Q: What does rev-vdW-DF2 give for an ordered monolayer of the alcohol C12H26O (R-OH → RO* + H*, R = dodecyl, H* on a surface anion) on bare AlN(10-10) (remark: not checked against measurements; a small difference, which magnifies errors)?
A: The energy change per molecule added on taking the packing density from 2.59 to 3.24 per nm² (negative if energy is released) is -4.2 eV and the energy change per molecule added on taking the packing density from 3.24 to 4.32 per nm² (negative if energy is released) is -4.0 eV.

Task: estimate the RPBE//rev-vdW-DF2 result for CH2CCH2 adsorbed on the Al-terminated NiAl(100) surface (remark: the same calculation in rev-vdW-DF2 missed its lab check).
Answer: chemisorption or physisorption energy (negative if bound) -2.03 eV and energy of formation from CH4(g) and H2(g) 2.81 eV

Q: What does DFT-PBEsol give for B substituting for Si at the Σ3 (111)[1-10] symmetric tilt grain boundary in diamond-cubic Si (charge 0, one solute atom per 1.16 nm²) (remark: not checked against measurements; a carrier is delocalized, so it depends on the cell's size)?
A: The lowest segregation energy, referenced to a substitutional site in bulk Si (negative values favour segregation) is 0.00 eV.

Q: What does HSE06 on r2SCAN geometries give for an O atom (bonded to 2 Ga and 1 Zn; 3.57 Å from the defect) at interstitial H (charge -1; as H on metal; nearest metals Zn at 1.6 Å, Zn at 1.8 Å, Zn at 2.6 Å, Ga at 2.9 Å and Ga at 3.4 Å) in amorphous In-Ga-Zn-O (In:Ga:Zn = 1:3:6) (remark: such values missed their lab check; a learned potential made the glass; usually not the lowest form at this charge; includes a lasting rearrangement of the glass)?
A: The oxygen-17 quadrupolar coupling C_Q is 5.69 MHz.

Q: What does ωB97M(2) with measured sublimation enthalpies give for the reaction MoCp2Cl2(g) + 5/4 HCOOH(g) → Mo(s) + 7/4 CpH(g) + 5/2 CO(g) + 2 HCl(g) (remark: the same calculation in ωB97M-V missed its lab check)?
A: The ΔH_298K for the reaction is 2.93 eV.

Q: What does r2SCAN+rVV10 on rev-vdW-DF2 geometries give for an ordered monolayer of the thiol C6H6S (R-SH → RS* + H*, R = phenyl, H* on a surface anion) on bare tetragonal SrTiO3(001), SrO-ended (remark: this kind of calculation missed its lab check; at one density or more, protons moved, so the layer isn't quite the equation's product)?
A: The most favourable monolayer density in terms of energy per molecule (of 2.2, 3.3 and 4.95) is 2.20 molecules/nm².

Task: estimate the PBEsol on HSE06 geometries result for a pair made of a Si antisite on the C site and a F interstitial (Si_C–F_i) in 4H-SiC (4H polytype, charge 0, spin 1/2, on the hexagonal site of C, about Cs symmetry, nucleus: Si with 1 F at 1.90 Å and 4 Si at 2.18 to 2.24 Å, part of the defect and with the most spin) (remark: this charge is never the stable one; the isotropic part lacks core polarization).
Answer: isotropic hyperfine constant a(²⁹Si) -49.3 MHz and ²⁹Si anisotropic hyperfine parameter b (with A∥ = a + 2b) -29.4 MHz

Q: What does DFT-r2SCAN give for an O vacancy with added NH near the interface of amorphous SiO2 on amorphous InGaZnO4 (0.7 Å into the amorphous InGaZnO4 from interface 2) (remark: one site in one model; shallow levels aren't counted)?
A: The stable charge state at the a-InGaZnO4 VBM is 2 e and the defect charge state with the Fermi level at the conduction band edge of amorphous InGaZnO4 is 0.00 e.